* the gas-phase reaction TiBr4 + H2 → TiHBr3 + HBr: CCSD(T)//PBE0-D3(BJ) (remark: not checked against measurements) HTS − ΣH(separated reactants) at 298 K, one step 176.6 kJ/mol
* polar o-phase of HfO2 (Pca2₁), (011) thin film, -1% epitaxial strain, lowest unconstrained path found for ferroelectric switching of 32 f.u.: HSE06 on r²SCAN+rVV10 geometries calculated energy band gap (at the transition state) 6.2 eV
* 3-atom platinum cluster on the (110) surface of tungsten, lowest-energy 3D or upright configuration: r²SCAN+rVV10 r_min(Pt-Pt) within the cluster 2.50 Å, nearest-neighbour distance to surface W 2.51 Å, net atomic charge summed over the cluster, Bader method -1.71 e, net Hirshfeld spin moment of the cluster 0.0 Bohr magnetons, E_adh (vs. isolated cluster at its as-adsorbed geometry, positive if bound) 11.42 eV
* SiCl2F(ads) → SiClF(ads) + Cl(ads) on Si-terminated PtSi(011) (axes b < a < c): rev-vdW-DF2 (remark: not checked against measurements) reaction energy relative to isolated adsorbed species, without coadsorbate interactions -0.34 eV
* adsorbed Ru atom on hcp-Ru(11-21), ideal, unreconstructed surface: RPBE (remark: not checked against measurements; this ideal face wouldn't be stable in equilibrium) formation energy relative to the bulk 0.11 eV
* diamond cubic elemental silicon, substitutional B atom complexed with a Cr interstitial defect, charge 0, spin 5/2, about C3v symmetry, nucleus: B with 4 Si at 2.07 to 2.17 Å and 1 Cr at 2.25 Å, part of the defect, 2.25 Å from the atom with the most spin: DFT-HSE06 (remark: in a test radical the isotropic part was over 25% off the all-electron value) isotropic hyperfine parameter a for ¹¹B -6.34 MHz, ¹¹B anisotropic hyperfine constant b (A∥ = a + 2b) 0.93 MHz
* InGaZnO4 (amorphous, low density, 5.24 g/cm³), O atom (bonded to 2 In and 1 Ga; 3.09 Å from the defect) at an O vacancy (charge 0; the missing O was bonded to 2 In and 1 Ga; nearest metals In at 2.4 Å, In at 2.5 Å, Ga at 3.1 Å, Ga at 3.4 Å and In at 3.5 Å): DFT-r2SCAN (remark: not checked against measurements; a learned potential made the glass; with the core hole its sign may differ) ΔEB(O 1s, initial state) with respect to the pristine-film O average -0.12 eV, defect-induced initial-state shift in the O 1s binding energy of the same atom 0.29 eV
* monoclinic HfO2(010) between Mo(110) electrodes, O atom (bonded to 4 Hf at 2.08 to 2.17 Å; 4.1 Å into the monoclinic HfO2(010) from the electrode's outer plane) in a stack: LAK ΔSCF on r²SCAN geometries (remark: atoms' shifts narrowly missed their lab check; one small model of the interface; the oxide's binding energies are probably too high) oxygen 1s photoelectron binding energy Eb below the Fermi level, calibrated to one experimental reference line 531.43 eV